DFT results

w-AlN, defect pair of a substitutional Sc impurity at the Al site and a vacant Al site, charge 0, spin 3/2, about Cs symmetry, nucleus: Al with 4 N at 1.87 to 1.89 Å, 1.87 Å from the atom with the most spin, mean of 2 alike, the higher in isotropic coupling's size of 2 such by PBEsol on HSE06 geometries (remark: the isotropic part lacks core polarization) => ²⁷Al isotropic hyperfine coupling constant -7.72 MHz, ²⁷Al anisotropic hyperfine constant b (A∥ = a + 2b) 0.34 MHz
theta-Al2O3 (C2/m), Ga on Al's site next to Si on Al's site, charge 0, spin 1/2, on the Al site with 4 O at a mean 1.77 Å and the Al site with 4 O at a mean 1.77 Å, about C1 symmetry, nucleus: Al with 6 O at 1.80 to 2.02 Å, 3.28 Å from the atom with the most spin by HSE06 (remark: this charge is never the stable one; the isotropic part lacks core polarization) => ²⁷Al isotropic hyperfine coupling constant 71.1 MHz, ²⁷Al anisotropic hyperfine constant b (A∥ = a + 2b) 3.60 MHz